Calculated properties

zirconium platinum germanide ZrPtGe [No. 216]
functional: DFT (PBEsol)
a-axis lattice constant: 6.128 angstrom
ρ: 10.36 g/cm3
average nearest-neighbor distance ⟨d_NN⟩: 2.653 angstrom
min. internuclear distance: 2.653 angstrom

strontium ruthenium iron oxide Sr₂RuFeO₆ [No. 225], Ga at the Fe position, 1 in 4
functional: DFT (PBE)
remark: not the ground state
a-axis lattice constant: 7.896 angstrom
mean distance between the dopant and its 6 nearest neighbours: 1.987 angstrom
atomic volume change ΔΩ/Ω_0: 0.486 %

WMoTe4 [Pmn21]
functional: PBE+D3(BJ)
a-axis lattice constant: 3.488 angstrom
unit cell dimension b: 6.286 angstrom
c: 13.45 angstrom
ρ: 8.899 g/cm3
average nearest-neighbor distance ⟨d_NN⟩: 2.740 angstrom
average spacing between adjacent layers: 6.725 angstrom

pyrite-type rhodium ditelluride, P at the Te position, 1 in 16
functional: DFT (r2SCAN)
a-axis lattice constant: 6.453 angstrom
mean distance between the dopant and its 4 nearest neighbours: 2.513 angstrom
atomic volume change ΔΩ/Ω_0: -2.242 %